Calculated properties

r²SCAN+U gives LiVSiO5 (Cmme) a ρ of 3.11 g/cc and an E_hull (compound itself excluded from the hull) of 63 meV per atom.